rhombohedral BiCa2SbO6 in R3, no. 146
functional: r²SCAN
vibrational free energy F_vib at T = 50 K: 57 meV/atom
vibrational free energy F_vib at T = 100 K: 55 meV/atom
vibrational free energy F_vib at T = 200 K: 45 meV/atom
vibrational free energy F_vib at T = 298 K: 26 meV/atom
vibrational free energy F_vib at T = 600 K: -70 meV/atom
vibrational free energy F_vib at T = 1000 K: -254 meV/atom

hexagonal Hg3AsS4Br in P63mc, no. 186
functional: r²SCAN
vibrational free energy F_vib at T = 50 K: 26 meV/atom
vibrational free energy F_vib at T = 100 K: 19 meV/atom
vibrational free energy F_vib at T = 200 K: -9 meV/atom
vibrational free energy F_vib at T = 298 K: -48 meV/atom
vibrational free energy F_vib at T = 600 K: -209 meV/atom
vibrational free energy F_vib at T = 1000 K: -481 meV/atom

orthorhombic SnSrBa in Pnma, no. 62
functional: r²SCAN
vibrational free energy F_vib at T = 50 K: 13 meV/atom
vibrational free energy F_vib at T = 100 K: 3 meV/atom
vibrational free energy F_vib at T = 200 K: -33 meV/atom
vibrational free energy F_vib at T = 298 K: -80 meV/atom
vibrational free energy F_vib at T = 600 K: -271 meV/atom
vibrational free energy F_vib at T = 1000 K: -584 meV/atom

CoPt3O6 in Cmmm
functional: r²SCAN+U
vibrational free energy F_vib at T = 50 K: 73 meV/atom
vibrational free energy F_vib at T = 100 K: 72 meV/atom
vibrational free energy F_vib at T = 200 K: 64 meV/atom
vibrational free energy F_vib at T = 298 K: 49 meV/atom
vibrational free energy F_vib at T = 600 K: -32 meV/atom
vibrational free energy F_vib at T = 1000 K: -194 meV/atom

Ge2SbSe3 in P21/m
functional: r²SCAN+rVV10
vibrational free energy F_vib at T = 50 K: 22 meV/atom
vibrational free energy F_vib at T = 100 K: 16 meV/atom
vibrational free energy F_vib at T = 200 K: -10 meV/atom
vibrational free energy F_vib at T = 298 K: -48 meV/atom
vibrational free energy F_vib at T = 600 K: -208 meV/atom
vibrational free energy F_vib at T = 1000 K: -479 meV/atom

trigonal AlZnAgF6 in P-31c, no. 163
functional: r²SCAN
vibrational free energy F_vib at T = 50 K: 53 meV/atom
vibrational free energy F_vib at T = 100 K: 51 meV/atom
vibrational free energy F_vib at T = 200 K: 37 meV/atom
vibrational free energy F_vib at T = 298 K: 15 meV/atom
vibrational free energy F_vib at T = 600 K: -90 meV/atom
vibrational free energy F_vib at T = 1000 K: -286 meV/atom

AgZn2MnSe4 in I-42m
functional: r²SCAN
vibrational free energy F_vib at T = 50 K: 25 meV/atom
vibrational free energy F_vib at T = 100 K: 19 meV/atom
vibrational free energy F_vib at T = 200 K: -6 meV/atom
vibrational free energy F_vib at T = 298 K: -42 meV/atom
vibrational free energy F_vib at T = 600 K: -195 meV/atom
vibrational free energy F_vib at T = 1000 K: -459 meV/atom

orthorhombic VGa2O4 in Imma, no. 74
functional: r²SCAN+U
vibrational free energy F_vib at T = 50 K: 70 meV/atom
vibrational free energy F_vib at T = 100 K: 69 meV/atom
vibrational free energy F_vib at T = 200 K: 63 meV/atom
vibrational free energy F_vib at T = 298 K: 49 meV/atom
vibrational free energy F_vib at T = 600 K: -28 meV/atom
vibrational free energy F_vib at T = 1000 K: -186 meV/atom

Zn3WN4 in Pmn21
functional: r²SCAN
vibrational free energy F_vib at T = 50 K: 68 meV/atom
vibrational free energy F_vib at T = 100 K: 66 meV/atom
vibrational free energy F_vib at T = 200 K: 56 meV/atom
vibrational free energy F_vib at T = 298 K: 39 meV/atom
vibrational free energy F_vib at T = 600 K: -51 meV/atom
vibrational free energy F_vib at T = 1000 K: -224 meV/atom

monoclinic TiPbO3 in P2/c, no. 13
functional: r²SCAN
vibrational free energy F_vib at T = 50 K: 58 meV/atom
vibrational free energy F_vib at T = 100 K: 55 meV/atom
vibrational free energy F_vib at T = 200 K: 40 meV/atom
vibrational free energy F_vib at T = 298 K: 16 meV/atom
vibrational free energy F_vib at T = 600 K: -92 meV/atom
vibrational free energy F_vib at T = 1000 K: -292 meV/atom

BaBi2F8 in C2/m
functional: r²SCAN
vibrational free energy F_vib at T = 50 K: 36 meV/atom
vibrational free energy F_vib at T = 100 K: 32 meV/atom
vibrational free energy F_vib at T = 200 K: 14 meV/atom
vibrational free energy F_vib at T = 298 K: -14 meV/atom
vibrational free energy F_vib at T = 600 K: -143 meV/atom
vibrational free energy F_vib at T = 1000 K: -372 meV/atom

monoclinic Sc2O3
functional: r²SCAN
vibrational free energy F_vib at T = 50 K: 69 meV/atom
vibrational free energy F_vib at T = 100 K: 68 meV/atom
vibrational free energy F_vib at T = 200 K: 61 meV/atom
vibrational free energy F_vib at T = 298 K: 48 meV/atom
vibrational free energy F_vib at T = 600 K: -30 meV/atom
vibrational free energy F_vib at T = 1000 K: -188 meV/atom

alpha-VO5S in P4/n, no. 85
functional: r²SCAN+U+rVV10
vibrational free energy F_vib at T = 50 K: 97 meV/atom
vibrational free energy F_vib at T = 100 K: 96 meV/atom
vibrational free energy F_vib at T = 200 K: 89 meV/atom
vibrational free energy F_vib at T = 298 K: 77 meV/atom
vibrational free energy F_vib at T = 600 K: 8 meV/atom
vibrational free energy F_vib at T = 1000 K: -133 meV/atom

trigonal RuSnCaO6 in P-31c, no. 163
functional: r²SCAN
vibrational free energy F_vib at T = 50 K: 65 meV/atom
vibrational free energy F_vib at T = 100 K: 63 meV/atom
vibrational free energy F_vib at T = 200 K: 53 meV/atom
vibrational free energy F_vib at T = 298 K: 37 meV/atom
vibrational free energy F_vib at T = 600 K: -52 meV/atom
vibrational free energy F_vib at T = 1000 K: -224 meV/atom

Ba2LuBiO6 in R-3
functional: r²SCAN
vibrational free energy F_vib at T = 50 K: 48 meV/atom
vibrational free energy F_vib at T = 100 K: 45 meV/atom
vibrational free energy F_vib at T = 200 K: 30 meV/atom
vibrational free energy F_vib at T = 298 K: 6 meV/atom
vibrational free energy F_vib at T = 600 K: -108 meV/atom
vibrational free energy F_vib at T = 1000 K: -316 meV/atom

orthorhombic VPbO3Cl in Pnma, no. 62
functional: r²SCAN+rVV10
vibrational free energy F_vib at T = 50 K: 58 meV/atom
vibrational free energy F_vib at T = 100 K: 55 meV/atom
vibrational free energy F_vib at T = 200 K: 39 meV/atom
vibrational free energy F_vib at T = 298 K: 16 meV/atom
vibrational free energy F_vib at T = 600 K: -94 meV/atom
vibrational free energy F_vib at T = 1000 K: -295 meV/atom

monoclinic Bi4CaO9 in P2/c, no. 13
functional: r²SCAN
vibrational free energy F_vib at T = 50 K: 53 meV/atom
vibrational free energy F_vib at T = 100 K: 50 meV/atom
vibrational free energy F_vib at T = 200 K: 37 meV/atom
vibrational free energy F_vib at T = 298 K: 15 meV/atom
vibrational free energy F_vib at T = 600 K: -90 meV/atom
vibrational free energy F_vib at T = 1000 K: -287 meV/atom

tetragonal VTaO4 in I41md, no. 109
functional: r²SCAN+U
vibrational free energy F_vib at T = 50 K: 70 meV/atom
vibrational free energy F_vib at T = 100 K: 68 meV/atom
vibrational free energy F_vib at T = 200 K: 61 meV/atom
vibrational free energy F_vib at T = 298 K: 46 meV/atom
vibrational free energy F_vib at T = 600 K: -35 meV/atom
vibrational free energy F_vib at T = 1000 K: -198 meV/atom

tetragonal Ti2Pr2O5S2 in I4/mmm, no. 139
functional: r²SCAN
vibrational free energy F_vib at T = 50 K: 56 meV/atom
vibrational free energy F_vib at T = 100 K: 54 meV/atom
vibrational free energy F_vib at T = 200 K: 44 meV/atom
vibrational free energy F_vib at T = 298 K: 25 meV/atom
vibrational free energy F_vib at T = 600 K: -71 meV/atom
vibrational free energy F_vib at T = 1000 K: -255 meV/atom

tetragonal Cu3TmBa2O6 in P4/mmm, no. 123
functional: r²SCAN
vibrational free energy F_vib at T = 50 K: 49 meV/atom
vibrational free energy F_vib at T = 100 K: 46 meV/atom
vibrational free energy F_vib at T = 200 K: 31 meV/atom
vibrational free energy F_vib at T = 298 K: 8 meV/atom
vibrational free energy F_vib at T = 600 K: -103 meV/atom
vibrational free energy F_vib at T = 1000 K: -308 meV/atom

tetragonal Cu2La2O2TeS in P4mm, no. 99
functional: r²SCAN
vibrational free energy F_vib at T = 50 K: 34 meV/atom
vibrational free energy F_vib at T = 100 K: 29 meV/atom
vibrational free energy F_vib at T = 200 K: 9 meV/atom
vibrational free energy F_vib at T = 298 K: -22 meV/atom
vibrational free energy F_vib at T = 600 K: -159 meV/atom
vibrational free energy F_vib at T = 1000 K: -399 meV/atom

GdP5 in P21/m
functional: r²SCAN
vibrational free energy F_vib at T = 50 K: 49 meV/atom
vibrational free energy F_vib at T = 100 K: 47 meV/atom
vibrational free energy F_vib at T = 200 K: 34 meV/atom
vibrational free energy F_vib at T = 298 K: 12 meV/atom
vibrational free energy F_vib at T = 600 K: -94 meV/atom
vibrational free energy F_vib at T = 1000 K: -292 meV/atom

γ-UNa2F6
functional: r²SCAN+U
vibrational free energy F_vib at T = 50 K: 42 meV/atom
vibrational free energy F_vib at T = 100 K: 40 meV/atom
vibrational free energy F_vib at T = 200 K: 25 meV/atom
vibrational free energy F_vib at T = 298 K: 1 meV/atom
vibrational free energy F_vib at T = 600 K: -114 meV/atom
vibrational free energy F_vib at T = 1000 K: -324 meV/atom

ZnTiTeO6 in P-31c
functional: r²SCAN
vibrational free energy F_vib at T = 50 K: 72 meV/atom
vibrational free energy F_vib at T = 100 K: 71 meV/atom
vibrational free energy F_vib at T = 200 K: 62 meV/atom
vibrational free energy F_vib at T = 298 K: 47 meV/atom
vibrational free energy F_vib at T = 600 K: -34 meV/atom
vibrational free energy F_vib at T = 1000 K: -196 meV/atom